Calculations on the (11-20) surface of CdHg3S2Te2 (R3m) (6.6 Å film) with DFT-LDA (remark: doubtful: it includes the strain energy of another functional's geometry) yield a surface formation energy of 0.28 J/m². Calculations on cubic CeCu2In(110) (#225) (7.0 Å film) with MACE-MPA-0 (machine-learned potential) yield a surface formation energy of 1.01 J/m². With optB88-vdW, we obtain for monoclinic Cu2HgGeS3Te(010) (#8) (11.9 Å film) (remark: doubtful: it includes the strain energy of another functional's geometry) a surface formation energy of 0.50 J/m². With DFT (PBEsol), we obtain for the (110) surface of ZnIn8 (I4/mmm) (14.0 Å film) a surface formation energy of 0.42 J/m².